Calculated properties

* MoAg [R-3m]: TPSS (remark: doubtful: it includes the strain energy of another functional's geometry) ΔE relative to Pmma 10.61 meV/atom